Calculated properties

Crystal & Space group & Theory & Compression modulus [GPa] \\
\hline
Ti₆BAs₂ & #189 & DFT-r2SCAN & 156 \\